1. Hf3Fe4Ge4 (space group Immm): PBE enthalpy of formation -0.45 eV/atom